Computed values

Crystal  Symmetry  System  Theory  Remark  Result  experiment
La3Y  -  thin film exposing the (0001) face, thickness ≈ 9 Å  GGA-PBEsol  -  density of states within about 0.2 eV of the Fermi level 2.495 states/eV per atom  -
(010)-oriented TiGeSi surface  Imm2, No. 44  7.0-Å-thick slab  GGA-PBE  -  density of states within about 0.2 eV of the Fermi level 0.587 states/eV per atom  -
(010)-oriented orthorhombic MnCoSi surface  -  3.6-Å-thick slab  DFT-LDA  -  density of states within about 0.2 eV of the Fermi level 0.883 states/eV per atom; spin polarisation near the Fermi level -5.60 %; largest spin moment on one atom 3.206 μB  -
IrCoAl2  -  thin film exposing the (110) face, t ≈ 8 Å, outermost Al atoms replaced with Ge  LDA (VWN)  -  density of states within about 0.2 eV of the Fermi level 0.526 states/eV per atom  -
TiPdGe  P-62m, No. 189  -  GGA-PBEsol  -  density of states within about 0.2 eV of the Fermi level 0.549 states/eV per atom  -
LaIrSi3  I4mm, No. 107  -  vdW-DF2  -  density of states within about 0.2 eV of the Fermi level 0.334 states/eV per atom  -
(110)-oriented CsCl-type CoSi surface  Pm-3m, No. 221  11.7-Å-thick slab  GGA-PBEsol  -  density of states within about 0.2 eV of the Fermi level 0.640 states/eV per atom; spin polarisation near the Fermi level -15.39 %; largest spin moment on one atom 0.562 μB  -
TiVO4  Cmmm  (010) surface, 9.8 Å film  GGA-PBEsol  -  density of states within about 0.2 eV of the Fermi level 0.348 states/eV per atom; spin polarisation near the Fermi level 99.15 %; largest spin moment on one atom 0.995 μB  -
(110)-oriented Ta5As4 surface  I4/m, No. 87  13.8-Å-thick slab  GGA-PBEsol  -  density of states within about 0.2 eV of the Fermi level 0.429 states/eV per atom  -
1T-PtSe2  P-3m1, No. 164  freestanding sheet, thickness of 3 layers  rev-vdW-DF2  doubtful  density of states within about 0.2 eV of the Fermi level 0.165 states/eV per atom  -
LiZn  -  thin film exposing the (111) face, t ≈ 11 Å, outermost Li atoms replaced with Cu  PBEsol+D3(BJ)  -  density of states within about 0.2 eV of the Fermi level 0.381 states/eV per atom  -
(111)-oriented bcc K surface  -  13.6-Å-thick slab  RPBE  -  density of states within about 0.2 eV of the Fermi level 0.934 states/eV per atom  -
(110)-oriented RuO2 surface  Pa-3, No. 205  6.8-Å-thick slab  AM05  -  density of states within about 0.2 eV of the Fermi level 0.607 states/eV per atom  -
(101)-oriented LaMn2Si2 surface  I4/mmm, No. 139  11.1-Å-thick slab  BLYP  -  density of states within about 0.2 eV of the Fermi level 0.846 states/eV per atom; spin polarisation near the Fermi level -3.27 %; largest spin moment on one atom 2.583 μB  -
InGaPSb  P3m1, No. 156  -  GGA-PBE  -  density of states within about 0.2 eV of the Fermi level 0.160 states/eV per atom; mean Fermi velocity 3.417 10⁵ m/s  -
GaAlNAs  P3m1  -  DFT-LDA  -  density of states within about 0.2 eV of the Fermi level 0.103 states/eV per atom  -
TaMoO4  Pm, No. 6  freestanding sheet, number of layers: 1  rev-vdW-DF2  -  density of states within about 0.2 eV of the Fermi level 0.310 states/eV per atom  -
(10-10)-oriented hcp Y surface  -  12.5-Å-thick slab  GGA-PBEsol  -  density of states within about 0.2 eV of the Fermi level 1.860 states/eV per atom  -
Co2Ag  I4/mmm  (110) surface, 5.7 Å film  GGA-PBEsol  -  density of states within about 0.2 eV of the Fermi level 0.847 states/eV per atom; spin polarisation near the Fermi level -64.27 %; largest spin moment on one atom 1.812 μB  -
(10-10)-oriented NbSiC2 surface  P63mc, No. 186  5.5-Å-thick slab  r²SCAN  -  density of states within about 0.2 eV of the Fermi level 0.429 states/eV per atom  -
(11-20)-oriented AlCu surface  P-6m2, No. 187  8.3-Å-thick slab  DFT-LDA  -  density of states within about 0.2 eV of the Fermi level 0.359 states/eV per atom  -
(001)-oriented MoPt2 surface  Immm, No. 71  16.5-Å-thick slab  GGA-PBEsol  -  density of states within about 0.2 eV of the Fermi level 0.752 states/eV per atom  -
In2AlP2Sb  I4mm  -  rev-vdW-DF2  -  density of states within about 0.2 eV of the Fermi level 0.349 states/eV per atom  -
(110)-oriented Li3Au surface  Fm-3m, No. 225  13.2-Å-thick slab  GGA-PBE  -  density of states within about 0.2 eV of the Fermi level 0.350 states/eV per atom  -
ScS  -  (001) film, about 8 Å thick  GGA-PBE  -  density of states within about 0.2 eV of the Fermi level 0.464 states/eV per atom  -
Mo  -  thin film exposing the (111) face, thickness ≈ 8 Å  GGA-PBE  -  density of states within about 0.2 eV of the Fermi level 0.728 states/eV per atom  -
Ba2PdO3  -  thin film exposing the (100) face, thickness ≈ 10 Å  GGA-PBE  -  density of states within about 0.2 eV of the Fermi level 0.323 states/eV per atom  -
Fe3Ni2  R-3m, No. 166  -  GGA-PBE  -  density of states within about 0.2 eV of the Fermi level 1.094 states/eV per atom; spin polarisation near the Fermi level -65.91 %; largest spin moment on one atom 2.649 μB  Fe0.6Ni0.4 (alloy, Fm-3m): ordered moment = 2.44 μB (polycrystal, for Fe, 298 K, disordered, neutron scattering)
4H-Ag  P63/mmc, No. 194  -  GGA-PBE  -  density of states within about 0.2 eV of the Fermi level 0.279 states/eV per atom; mean Fermi velocity 13.65 10⁵ m/s  -
ε-Cu3Sn  Pmmn  -  GGA-PBEsol  -  density of states within about 0.2 eV of the Fermi level 0.269 states/eV per atom  -
(010)-oriented ordered W0.5Mo0.5 surface  Cmmm, No. 65  13.5-Å-thick slab  optB88-vdW  -  density of states within about 0.2 eV of the Fermi level 0.722 states/eV per atom  -
B19 TiPd  Pmma  -  GGA-PBE  -  density of states within about 0.2 eV of the Fermi level 1.219 states/eV per atom; mean Fermi velocity 2.825 10⁵ m/s  -